Relaxed structures from a DFT study of these cases:
- an O vacancy with added H near the interface of Hf0.5Zr0.5O2/SiO2 on Si(001)
- an O vacancy near the interface of Hf0.5Zr0.5O2/SiO2 on Si(001)

They can include metastable forms and reference structures, such as a clean host or a free molecule. Learned potentials proposed many of the starting structures, and made any amorphous part.

A periodic cell (H5Hf17O129Si122Zr16, charge +1), relaxed in r2SCAN:
289
Lattice="10.8885 0 0 0 10.8885 0 1.0861 -0.355 38.0228" pbc="T T T"
O 2.869 2.748 0.113
O 8.332 8.128 0.172
Si 4.048 3.872 0.283
Si 9.475 9.283 0.265
Si 1.613 1.747 0.406
Si 2.021 7.064 0.391
Si 4.117 9.402 0.414
Si 7.222 6.981 0.488
Si 7.528 1.813 0.57
Si 9.197 3.592 0.597
Si 0.253 8.163 1.545
Si 2.841 0.068 1.609
Si 5.686 2.795 1.648
Si 8.495 0.033 1.715
Si 3.045 5.475 1.726
Si 5.648 8.205 1.733
Si 0.119 2.777 1.842
Si 8.326 5.399 1.792
Si 4.282 1.395 2.974
Si 9.795 6.81 2.999
Si 1.541 9.55 2.997
Si 7.043 9.585 3.044
Si 1.571 4.171 3.07
Si 4.358 6.82 3.129
Si 9.798 1.312 3.189
Si 6.939 4.12 3.153
Si 5.638 0.042 4.382
Si 8.359 2.723 4.436
Si 2.938 2.753 4.378
Si 0.224 5.504 4.441
Si 2.923 8.206 4.384
Si 8.412 8.181 4.371
Si 0.266 -0.035 4.493
Si 5.658 5.481 4.534
Si 1.614 1.388 5.792
Si 6.989 1.381 5.78
Si 4.261 4.097 5.804
Si 9.739 4.108 5.776
Si 1.575 6.864 5.783
Si 7.065 6.852 5.808
Si 9.741 9.516 5.797
Si 4.291 9.56 5.765
Si 8.366 0.016 7.114
Si 0.217 2.744 7.134
Si 5.643 2.744 7.144
Si 2.916 5.489 7.135
Si 5.665 8.206 7.14
Si 2.955 0.033 7.166
Si 8.399 5.466 7.169
Si 0.211 8.177 7.168
Si 4.316 1.395 8.532
Si 9.719 1.379 8.481
Si 1.565 4.132 8.492
Si 7.003 4.1 8.507
Si 4.293 6.828 8.498
Si 9.747 6.826 8.544
Si 1.572 9.546 8.511
Si 7.027 9.568 8.503
Si 11.057 0.001 9.841
Si 2.952 2.802 9.843
Si 5.69 0.034 9.878
Si 8.351 2.722 9.863
Si 5.645 5.464 9.867
Si 11.105 5.46 9.889
Si 2.948 8.193 9.872
Si 8.366 8.204 9.879
Si 1.561 1.401 11.091
Si 9.695 4.102 11.202
Si 1.583 6.831 11.239
Si 6.979 6.848 11.22
Si 4.347 9.549 11.219
Si 7.021 1.371 11.292
Si 4.307 4.127 11.281
Si 9.703 9.558 11.276
Si 2.96 0.102 12.424
Si 11.069 2.68 12.461
Si 2.961 5.528 12.638
Si 8.345 5.5 12.55
Si 11.102 8.191 12.59
Si 8.321 -0.022 12.709
Si 5.663 2.742 12.654
Si 5.666 8.188 12.659
Si 1.534 4.058 13.766
Si 1.656 9.62 13.768
Si 9.771 1.349 13.941
Si 9.713 6.841 13.942
Si 4.272 1.334 13.953
Si 7.009 4.164 13.975
Si 4.241 6.929 14.1
Si 6.987 9.499 14.171
Si 2.613 2.508 15.118
Si 8.704 3.03 15.145
Si 10.92 5.218 15.088
Si 0.527 0.19 15.178
Si 5.856 5.749 15.326
Si 3.267 8.806 15.26
Si 5.088 10.423 15.261
Si 8.208 7.859 15.474
O 1.548 1.381 15.641
O 9.819 4.121 15.696
O 7.037 6.77 15.817
H 0.793 5.864 16.182
O 8.046 2.301 16.457
O 3.049 3.239 16.509
O 11.151 10.259 16.583
H 5.365 -0.033 16.663
O 5.178 5.254 16.732
O 2.487 8.723 16.741
O 8.876 8.136 16.966
Si 1.246 9.398 17.564
Si 7.834 2.71 17.99
Si 2.51 3.381 18.023
O 1.008 4.043 18.047
O 9.962 5.948 18.03
O 6.373 3.394 18.16
Si 5.266 4.582 18.179
Si 9.756 7.546 18.196
O 11.208 8.248 18.232
O 9.164 3.509 18.481
Si 10.444 4.52 18.625
O 3.762 4.209 18.696
O 2.448 1.967 18.774
O 1.859 10.307 18.757
O 7.655 1.363 18.856
O 5.905 5.562 19.316
O 8.994 7.802 19.643
Si 1.825 0.769 19.652
O 11.176 1.137 20.034
O 6.586 10.134 20.024
Si 7.41 0.62 20.233
O 10.691 4.698 20.22
Si 6.37 5.189 20.82
O 8.802 0.432 21.008
O 2.715 0.605 21.002
O 7.804 4.505 21.119
H 6.114 2.369 21.22
Si 9.236 8.016 21.233
Si 10.165 1.365 21.302
Hf 6.011 8.774 21.315
O 6.589 1.538 21.402
O 5.278 4.105 21.458
O 6.346 6.648 21.531
O 10.377 9.033 21.587
O 3.304 5.779 21.721
Zr 9.732 4.364 21.832
O 4.154 8.276 21.955
O 7.868 8.557 22.047
O 9.374 6.598 22.076
O 1.549 7.704 22.207
O 2.844 3.155 22.26
Si 3.894 4.372 22.259
Si 3.019 7.206 22.424
O 10.792 0.474 22.565
O 5.545 10.257 22.602
Hf 3.096 1.066 22.872
O 11.292 4.717 23.154
Zr 0.663 9.284 23.163
Zr 7.63 6.649 23.346
O 2.576 9.983 23.328
Hf 6.619 0.859 23.608
O 4.944 1.933 23.601
O 6.477 5.023 23.823
O 1.56 1.806 23.869
O 8.451 1.971 23.893
O 3.867 4.598 23.912
O 8.879 4.879 23.957
O 3.37 7.212 24.09
O 5.911 7.633 24.093
Zr 4.458 9.209 24.142
Hf 1.853 3.828 24.247
Hf 10.449 1.473 24.327
O 11.508 7.838 24.704
Zr 10.469 6.029 24.759
O 8.769 7.462 24.819
O 6.242 10.199 24.936
O 10.71 10.494 24.894
Zr 7.534 3.649 25.037
Hf 5.069 5.946 25.021
O 3.714 0.366 25.094
O 11.036 3.164 25.399
O 6.643 1.689 25.529
O 1.45 5.503 25.46
Zr 4.576 2.22 25.795
O 2.747 3.013 25.981
O 5.627 4.033 25.955
Hf 2.187 7.33 26.057
O 3.746 8.786 26.061
O 6.767 6.247 26.333
O 9.852 6.004 26.648
O 3.814 6.063 26.564
O 8.599 9.734 26.567
Hf 8.339 7.575 26.824
O 1.446 0.765 26.914
O 8.045 3.735 26.932
O 1.323 9.104 26.95
Hf 10.509 10.325 26.93
Zr 6.79 10.596 26.857
O 9.906 1.414 26.954
Zr 3.028 10.477 26.957
Hf 0.998 2.712 27.269
O 4.764 0.861 27.379
O 6.531 8.74 27.615
Zr 6.553 4.911 27.935
O 10.019 7.993 28.045
O 1.925 6.856 28.106
O 7.322 1.113 28.224
O 10.422 3.897 28.254
Hf 8.92 2.461 28.409
O 2.302 3.769 28.403
O 4.959 3.627 28.456
Zr 3.406 5.48 28.566
O 8.088 6.181 28.581
Hf 10.013 5.849 28.802
O 5.277 6.371 28.918
O 2.808 9.714 28.952
O 10.644 10.353 28.977
Zr 0.884 8.506 29.082
Zr 5.659 1.879 29.276
O 0.963 1.872 29.402
O 7.363 3.454 29.432
Hf 5.82 8.302 29.478
O 5.465 10.449 29.686
O 3.781 1.495 29.943
O 11.091 6.933 30.179
O 9.306 1.871 30.308
Hf 2.403 2.956 30.298
O 2.961 5.088 30.453
O 7.437 8.187 30.45
Hf 3.668 10.354 30.59
Zr 10.936 0.505 30.701
O 9.598 4.684 30.778
O 4.449 8.459 30.958
O 0.951 9.361 30.993
O 5.876 2.543 31.305
Zr 7.971 3.266 31.471
O 2.026 0.876 31.669
O 1.08 3.678 31.715
Si 10.614 4.514 32.017
Si 7.755 8.411 32.021
O 7.11 4.969 32.125
O 3.531 3.358 32.156
O 2.436 7.22 32.342
O 9.216 7.855 32.29
Hf 11.205 7.872 32.257
O 9.917 0.135 32.394
O 7.509 9.966 32.362
Si 4.881 2.61 32.602
Zr 2.558 5.181 32.575
O 7.824 1.715 32.681
O 11.266 5.818 32.695
O 6.539 7.612 32.843
O 3.267 9.847 32.757
Si 8.426 0.26 33.012
O 4.338 1.113 32.96
O 4.77 5.958 33.035
Si 2.817 0.488 33.068
O 9.781 3.609 33.115
Hf 4.098 7.96 33.055
Si 6.42 5.956 33.175
O 5.481 3.342 33.925
O 11.228 8.744 34.02
O 1.979 0.788 34.376
O 2.467 5.229 34.523
O 8.25 0.08 34.624
O 7.233 5.839 34.576
Si 10.011 3.448 34.788
O 3.446 7.638 34.898
O 11.538 2.889 35.108
O 8.809 2.52 35.297
O 9.678 4.926 35.337
O 9.29 7.481 35.309
O 3.512 2.569 35.379
Si 1.987 1.969 35.508
Si 5.138 2.829 35.461
Si 10.777 8.166 35.457
Si 7.827 1.265 35.645
O 6.217 1.598 35.603
Si 8.526 6.07 35.553
Si 2.47 6.486 35.55
O 11.85 7.009 35.812
O 5.458 3.841 36.695
O 10.827 9.253 36.685
O 1.891 1.287 36.969
O 2.894 5.912 37.002
O 7.902 6.002 37.046
O 8.189 0.812 37.136
H 5.848 9.616 37.222
H 10.756 3.646 37.279
O 4.117 7.913 37.958

A periodic cell (H5Hf17O129Si122Zr16, charge +1), relaxed in r2SCAN:
289
Lattice="10.8885 0 0 0 10.8885 0 1.0861 -0.355 38.0228" pbc="T T T"
O 2.868 2.752 0.108
O 8.332 8.128 0.161
Si 4.052 3.87 0.278
Si 9.477 9.283 0.257
Si 1.616 1.747 0.408
Si 2.025 7.07 0.394
Si 4.117 9.409 0.416
Si 7.224 6.981 0.48
Si 7.532 1.813 0.571
Si 9.198 3.595 0.596
Si 0.254 8.167 1.546
Si 2.843 0.073 1.616
Si 5.688 2.796 1.647
Si 8.501 0.034 1.714
Si 3.051 5.478 1.724
Si 5.651 8.209 1.728
Si 0.121 2.782 1.84
Si 8.327 5.404 1.792
Si 4.282 1.403 2.98
Si 9.793 6.817 3.002
Si 1.54 9.557 3.001
Si 7.044 9.591 3.043
Si 1.572 4.178 3.07
Si 4.36 6.828 3.129
Si 9.799 1.319 3.19
Si 6.938 4.127 3.154
Si 5.64 0.05 4.385
Si 8.36 2.731 4.439
Si 2.938 2.764 4.383
Si 0.225 5.513 4.444
Si 2.924 8.214 4.387
Si 8.411 8.191 4.375
Si 0.266 -0.025 4.498
Si 5.658 5.492 4.537
Si 1.611 1.401 5.798
Si 6.987 1.392 5.786
Si 4.257 4.113 5.809
Si 9.738 4.12 5.781
Si 1.574 6.875 5.788
Si 7.063 6.865 5.814
Si 9.739 9.529 5.802
Si 4.29 9.572 5.77
Si 8.364 0.029 7.124
Si 0.216 2.759 7.143
Si 5.642 2.762 7.147
Si 2.913 5.503 7.145
Si 5.664 8.221 7.148
Si 2.955 0.048 7.171
Si 8.397 5.48 7.174
Si 0.209 8.191 7.172
Si 4.312 1.418 8.535
Si 9.715 1.396 8.492
Si 6.999 4.117 8.515
Si 1.559 4.151 8.505
Si 4.291 6.845 8.507
Si 9.743 6.844 8.55
Si 1.569 9.563 8.515
Si 7.025 9.584 8.517
Si 11.055 0.017 9.849
Si 5.688 0.065 9.882
Si 8.347 2.744 9.875
Si 2.951 2.823 9.854
Si 5.644 5.483 9.88
Si 11.093 5.48 9.902
Si 2.945 8.213 9.879
Si 8.364 8.215 9.894
Si 1.555 1.424 11.097
Si 9.679 4.128 11.225
Si 1.575 6.854 11.245
Si 6.98 6.859 11.242
Si 4.344 9.582 11.215
Si 7.016 1.401 11.308
Si 4.306 4.149 11.296
Si 9.701 9.575 11.288
Si 2.954 0.127 12.428
Si 11.063 2.706 12.467
Si 8.324 5.507 12.603
Si 2.953 5.555 12.642
Si 5.669 8.232 12.65
Si 11.097 8.208 12.607
Si 8.32 0.003 12.714
Si 5.664 2.775 12.682
Si 1.527 4.082 13.775
Si 1.648 9.651 13.776
Si 9.763 1.379 13.945
Si 4.265 1.358 13.957
Si 9.713 6.859 13.971
Si 6.984 4.179 14.061
Si 4.23 6.99 14.071
Si 6.992 9.528 14.179
Si 2.608 2.533 15.125
Si 10.913 5.225 15.114
Si 0.518 0.223 15.181
Si 8.7 3.021 15.208
Si 5.814 5.838 15.338
Si 3.268 8.854 15.264
Si 5.093 10.458 15.265
Si 8.215 7.894 15.5
O 1.543 1.407 15.655
O 9.818 4.126 15.732
O 7.035 6.812 15.826
H 0.799 5.859 16.206
O 8.127 2.234 16.531
O 3.044 3.275 16.509
O 11.137 10.285 16.581
H 5.368 0.003 16.667
O 5.016 5.514 16.736
O 2.504 8.794 16.756
O 8.876 8.169 16.997
Si 1.244 9.446 17.566
O 6.399 3.659 17.844
Si 7.756 2.792 17.997
Si 2.526 3.414 18.032
O 9.957 5.98 18.039
O 0.99 4.007 18.079
Si 5.223 4.732 18.12
Si 9.774 7.583 18.22
O 11.235 8.271 18.227
O 9.12 3.542 18.53
Si 10.427 4.542 18.634
O 3.75 4.296 18.676
O 2.599 1.997 18.799
O 1.815 10.376 18.769
O 7.254 1.606 18.961
O 5.874 5.628 19.316
Si 1.846 0.85 19.641
O 9.062 7.891 19.684
O 11.254 1.416 19.955
O 6.516 10.136 19.993
Si 7.363 0.633 20.231
O 10.697 4.788 20.217
O 8.956 0.396 20.437
Si 6.311 5.253 20.822
Si 9.96 1.606 20.932
O 2.576 0.591 21.079
O 7.778 4.659 21.139
Si 9.219 8.129 21.278
Hf 5.939 8.835 21.322
O 5.267 4.165 21.467
O 6.297 6.724 21.53
O 6.901 1.293 21.637
O 3.226 5.708 21.745
O 10.328 9.167 21.74
Zr 9.677 4.399 21.777
O 4.093 8.23 21.959
O 7.81 8.647 22.048
O 9.381 6.699 22.103
O 1.494 7.592 22.245
H 0.674 0.982 22.254
O 2.876 3.081 22.306
Si 3.898 4.331 22.273
O 10.609 0.872 22.406
Si 2.99 7.14 22.439
O 5.282 10.332 22.602
Hf 3.184 0.985 22.915
O 11.254 4.565 23.158
Zr 7.616 6.644 23.312
Zr 0.672 9.116 23.272
O 2.513 9.926 23.377
Hf 6.592 0.847 23.533
O 4.939 1.965 23.661
O 6.473 5.019 23.829
O 1.535 1.697 23.852
O 8.52 2.012 23.941
O 3.863 4.574 23.927
O 8.861 4.866 23.926
O 3.349 7.171 24.107
O 5.893 7.606 24.104
Hf 1.875 3.752 24.232
Zr 4.441 9.156 24.169
Hf 10.413 1.504 24.497
Zr 10.458 5.918 24.779
O 8.759 7.395 24.827
O 11.479 7.745 24.78
O 10.683 10.452 24.813
O 6.272 10.128 24.87
Zr 7.53 3.622 25.016
Hf 5.071 5.913 25.026
O 3.742 0.301 25.09
O 1.477 5.441 25.427
O 6.676 1.65 25.535
O 11.07 3.167 25.457
Zr 4.618 2.187 25.804
O 2.763 2.937 25.976
O 5.637 4 25.964
Hf 2.202 7.251 26.085
O 3.748 8.731 26.094
O 6.757 6.216 26.356
O 8.609 9.664 26.526
O 3.82 6.002 26.583
O 9.855 5.928 26.659
O 9.874 1.342 26.812
Hf 8.334 7.528 26.819
Zr 6.815 10.567 26.77
O 1.427 0.711 26.871
O 8.064 3.701 26.917
O 1.337 9.052 26.937
Hf 10.518 10.234 26.883
Zr 3.033 10.437 26.953
Hf 1.061 2.67 27.306
O 4.778 0.805 27.379
O 6.533 8.728 27.602
Zr 6.571 4.864 27.936
O 10.038 7.957 28.009
O 1.946 6.814 28.127
O 7.336 1.043 28.205
O 10.44 3.822 28.25
Hf 8.922 2.385 28.351
O 2.344 3.739 28.413
O 4.985 3.587 28.468
Zr 3.448 5.454 28.596
O 8.105 6.136 28.591
Hf 10.023 5.782 28.8
O 5.306 6.344 28.93
O 2.804 9.693 28.949
O 10.643 10.334 28.925
Zr 0.881 8.467 29.068
Zr 5.681 1.811 29.271
O 1.009 1.822 29.376
O 7.398 3.388 29.407
Hf 5.84 8.292 29.466
O 5.479 10.431 29.718
O 3.797 1.46 29.94
O 11.087 6.893 30.163
O 9.332 1.82 30.261
Hf 2.429 2.919 30.311
O 7.46 8.18 30.435
O 2.977 5.047 30.47
Hf 3.671 10.324 30.591
Zr 10.94 0.469 30.672
O 9.618 4.637 30.768
O 4.452 8.425 30.94
O 0.93 9.326 30.971
O 5.89 2.508 31.295
Zr 7.988 3.229 31.447
O 2.035 0.842 31.659
O 1.091 3.632 31.715
Si 10.629 4.474 32.013
Si 7.77 8.375 32.012
O 7.121 4.925 32.11
O 3.545 3.318 32.163
Hf 11.212 7.835 32.25
O 2.445 7.182 32.333
O 9.224 7.802 32.281
O 9.935 0.105 32.376
O 7.532 9.925 32.376
Si 4.9 2.569 32.597
Zr 2.571 5.144 32.588
O 7.846 1.678 32.653
O 11.281 5.78 32.686
O 3.265 9.811 32.747
O 6.546 7.571 32.815
O 4.351 1.071 32.948
Si 8.449 0.229 33.008
O 4.779 5.92 33.03
Hf 4.11 7.925 33.038
Si 2.824 0.456 33.063
O 9.79 3.578 33.111
Si 6.432 5.916 33.16
O 5.5 3.304 33.918
O 11.231 8.721 34.003
O 1.989 0.765 34.37
O 2.477 5.209 34.532
O 8.274 0.068 34.621
O 7.248 5.812 34.561
Si 10.02 3.429 34.785
O 3.46 7.617 34.884
O 11.547 2.866 35.1
O 8.812 2.508 35.292
O 9.69 4.91 35.326
O 9.298 7.464 35.298
O 3.523 2.544 35.369
Si 10.783 8.153 35.448
Si 1.997 1.947 35.504
Si 5.15 2.803 35.458
Si 8.536 6.053 35.544
Si 7.84 1.247 35.645
O 6.228 1.571 35.602
Si 2.481 6.476 35.55
O 11.86 7 35.8
O 5.467 3.823 36.685
O 10.832 9.243 36.673
O 1.899 1.273 36.967
O 2.902 5.913 37.005
O 7.911 5.992 37.037
O 8.203 0.802 37.137
H 5.844 9.626 37.223
H 10.754 3.647 37.276
O 4.114 7.922 37.956

A periodic cell (H5Hf17O129Si122Zr16, charge +2, net moment 1 μB), relaxed in HSE06:
289
Lattice="10.8885 0 0 0 10.8885 0 1.0861 -0.355 38.0228" pbc="T T T"
O 2.857 2.708 0.13
O 8.324 8.095 0.211
Si 4.026 3.837 0.312
Si 9.456 9.256 0.313
Si 1.596 1.717 0.421
Si 2 7.045 0.412
Si 4.099 9.375 0.448
Si 7.202 6.963 0.523
Si 7.502 1.788 0.605
Si 9.167 3.555 0.64
Si 2.816 0.036 1.632
Si 0.234 8.129 1.578
Si 8.463 -0.001 1.743
Si 5.659 2.76 1.679
Si 3.014 5.44 1.739
Si 8.297 5.367 1.82
Si 5.625 8.174 1.764
Si 0.098 2.737 1.861
Si 4.257 1.355 2.997
Si 9.774 6.768 3.021
Si 1.523 9.514 3.02
Si 1.549 4.13 3.087
Si 4.336 6.776 3.144
Si 7.021 9.546 3.073
Si 9.777 1.27 3.207
Si 6.915 4.082 3.176
Si 5.612 -0.002 4.4
Si 2.913 2.71 4.393
Si 8.337 2.679 4.448
Si 8.39 8.135 4.388
Si 2.902 8.161 4.397
Si 0.199 5.457 4.456
Si 0.242 10.808 4.511
Si 5.63 5.437 4.552
Si 1.592 1.34 5.803
Si 6.968 1.333 5.79
Si 4.237 4.048 5.817
Si 9.717 4.057 5.788
Si 1.556 6.814 5.79
Si 7.044 6.803 5.82
Si 4.27 9.509 5.777
Si 9.721 9.464 5.81
Si 8.343 -0.039 7.119
Si 5.621 2.692 7.148
Si 11.082 2.689 7.142
Si 2.89 5.434 7.142
Si 5.643 8.153 7.147
Si 2.933 -0.021 7.171
Si 8.374 5.411 7.175
Si 11.08 8.122 7.173
Si 4.296 1.339 8.531
Si 9.699 1.317 8.483
Si 6.984 4.038 8.509
Si 1.542 4.073 8.497
Si 4.273 6.768 8.496
Si 9.731 6.765 8.543
Si 1.552 9.489 8.512
Si 7.009 9.51 8.507
Si 11.035 -0.063 9.841
Si 2.927 2.736 9.841
Si 5.673 -0.018 9.873
Si 8.33 2.655 9.861
Si 5.62 5.397 9.86
Si 11.077 5.391 9.891
Si 2.929 8.132 9.864
Si 8.352 8.139 9.871
Si 1.535 1.338 11.091
Si 9.673 4.021 11.207
Si 1.561 6.767 11.221
Si 6.97 6.771 11.198
Si 4.33 9.492 11.197
Si 7.008 1.308 11.296
Si 4.288 4.051 11.272
Si 9.683 9.491 11.273
Si 2.938 0.032 12.407
Si 11.043 2.603 12.476
Si 8.307 5.406 12.544
Si 2.934 5.452 12.606
Si 5.671 8.132 12.606
Si 11.078 8.114 12.575
Si 8.309 -0.09 12.708
Si 5.645 2.672 12.655
Si 1.642 9.539 13.744
Si 1.516 3.992 13.763
Si 4.26 1.247 13.934
Si 9.691 6.739 13.907
Si 9.756 1.26 13.97
Si 6.98 4.082 14.004
Si 4.252 6.859 14.004
Si 6.978 9.414 14.148
Si 2.609 2.434 15.087
Si 10.881 5.126 15.086
Si 0.547 0.102 15.183
Si 8.677 2.939 15.177
Si 3.278 8.682 15.171
Si 5.07 10.324 15.228
Si 5.819 5.718 15.301
Si 8.202 7.759 15.431
O 1.535 1.323 15.609
O 9.783 4.04 15.735
O 7.021 6.698 15.832
H 0.726 5.782 16.194
O 8.037 2.213 16.518
O 3.024 3.143 16.503
H 5.334 -0.152 16.639
O 2.499 8.479 16.644
O 11.278 10.188 16.624
O 5.008 5.325 16.681
O 8.958 8.019 16.898
Si 1.38 9.258 17.517
Si 7.681 2.699 17.99
Si 2.458 3.279 17.996
O 6.312 3.544 18.037
O 0.927 3.885 18.034
Si 5.128 4.643 18.115
O 10.021 5.892 18.157
Si 9.813 7.498 18.157
O 11.258 8.216 18.269
O 8.982 3.54 18.571
Si 10.403 4.402 18.643
O 2.212 10.106 18.647
O 3.667 4.166 18.673
O 2.393 1.868 18.764
O 7.332 1.482 18.971
O 5.722 5.659 19.261
Si 2.057 0.534 19.575
O 8.985 7.823 19.567
O 11.358 0.521 19.974
H 8.112 4.266 19.975
O 6.327 10.114 19.993
O 8.867 -0.109 20.207
Si 7.35 0.48 20.204
O 10.644 4.417 20.254
Si 6.265 5.36 20.736
O 7.791 4.664 20.813
Si 10.269 -0.11 20.928
O 2.899 0.55 20.959
Si 9.145 8.121 21.125
Hf 5.881 8.878 21.411
O 10.418 9.149 21.359
O 5.284 4.322 21.508
O 6.425 6.782 21.479
O 7.143 1.151 21.651
O 3.178 5.861 21.756
O 4.037 8.321 21.875
Zr 9.966 4.694 22.009
O 9.361 6.776 22.04
O 7.88 8.737 22
O 2.899 3.223 22.263
Si 3.88 4.494 22.266
O 1.449 7.804 22.304
O 10.483 0.4 22.438
Si 2.937 7.295 22.463
O 5.281 10.41 22.663
Hf 3.183 1.123 22.821
O 11.469 5.055 23.173
Zr 0.667 9.348 23.343
Zr 7.65 6.843 23.415
O 2.477 10.06 23.398
Hf 6.601 0.938 23.567
O 4.939 2.049 23.616
O 1.53 1.851 23.686
O 6.555 5.193 23.823
O 3.865 4.725 23.91
O 8.422 2.135 23.952
O 8.946 5.055 23.957
O 5.893 7.772 24.012
Hf 10.407 1.656 24.109
O 3.353 7.346 24.115
Hf 1.88 3.867 24.253
Zr 4.427 9.343 24.259
O 11.502 7.942 24.815
O 10.727 -0.194 24.858
Zr 10.482 6.121 24.923
O 8.798 7.593 24.868
O 6.289 10.258 24.935
Zr 7.535 3.744 25.047
Hf 5.081 6.038 25.019
O 3.748 0.409 25.098
O 11.038 3.235 25.314
O 6.643 1.788 25.552
O 1.454 5.574 25.556
Zr 4.607 2.283 25.782
O 2.752 3.064 25.916
O 5.626 4.127 25.896
Hf 2.226 7.404 26.145
O 3.764 8.882 26.153
O 6.761 6.372 26.332
O 3.844 6.144 26.568
O 8.664 9.859 26.61
O 9.814 6.086 26.731
Zr 6.853 -0.164 26.84
O 1.507 0.877 26.936
O 8.032 3.848 26.93
Hf 8.335 7.703 26.91
Hf 10.574 10.525 26.921
O 1.325 9.211 26.991
O 9.971 1.572 27.064
Zr 3.048 10.569 27.059
Hf 0.972 2.814 27.274
O 4.777 0.951 27.374
O 6.58 8.876 27.633
Zr 6.552 5.023 27.935
O 9.996 8.013 28.149
O 7.323 1.235 28.224
O 2.006 6.984 28.159
O 10.421 4.018 28.277
O 4.982 3.729 28.429
O 2.317 3.835 28.383
Hf 8.915 2.591 28.466
Zr 3.425 5.544 28.595
O 8.035 6.289 28.611
Hf 9.964 5.938 28.91
O 5.268 6.47 28.912
O 2.795 9.836 29.009
O 10.649 10.425 28.962
Zr 0.86 8.589 29.115
Zr 5.661 1.985 29.276
O 0.937 1.962 29.402
O 7.349 3.567 29.457
Hf 5.823 8.404 29.49
O 5.478 10.551 29.688
O 3.786 1.595 29.925
O 11.13 6.985 30.205
O 9.292 1.96 30.332
Hf 2.384 3.028 30.299
O 2.968 5.133 30.447
O 7.423 8.26 30.473
Hf 3.712 10.466 30.633
Zr 10.918 0.571 30.7
O 9.579 4.76 30.826
O 4.473 8.566 30.977
O 11.753 9.428 31.003
O 5.867 2.608 31.306
Zr 7.95 3.33 31.514
O 1.999 0.934 31.651
O 1.074 3.763 31.718
Si 7.751 8.467 32.044
Si 10.607 4.575 32.059
O 3.516 3.422 32.154
O 7.097 5.015 32.166
O 2.438 7.274 32.342
O 9.209 7.901 32.286
Hf 11.194 7.934 32.298
O 9.902 0.213 32.375
O 7.511 10.021 32.378
Si 4.856 2.658 32.597
Zr 2.552 5.245 32.587
O 7.81 1.769 32.684
O 11.265 5.879 32.722
O 3.222 9.9 32.755
O 4.299 1.146 32.882
O 6.541 7.667 32.862
Si 8.422 0.32 33.02
O 4.766 6.027 33.044
Si 2.772 0.539 33.061
O 9.785 3.655 33.144
Hf 4.085 8.019 33.08
Si 6.412 6.017 33.205
O 5.447 3.349 33.937
O 11.189 8.792 34.057
O 1.943 0.842 34.364
O 2.475 5.28 34.513
O 8.263 0.126 34.625
O 7.215 5.892 34.603
Si 10.004 3.48 34.826
O 3.437 7.681 34.908
O 11.53 2.925 35.143
O 8.804 2.545 35.311
O 9.277 7.501 35.34
O 3.5 2.566 35.387
O 9.653 4.953 35.363
Si 1.97 1.988 35.533
Si 5.123 2.827 35.48
Si 10.758 8.189 35.494
O 6.215 1.608 35.591
Si 8.506 6.098 35.589
Si 2.467 6.523 35.562
Si 7.825 1.29 35.663
O 11.845 7.035 35.797
O 5.439 3.817 36.725
O 10.814 9.246 36.738
O 1.883 1.278 36.974
O 2.873 5.928 37.003
O 8.173 0.83 37.148
O 7.878 6.01 37.072
H 10.703 3.6 37.311
H 5.832 9.588 37.255
O 4.098 7.892 37.994
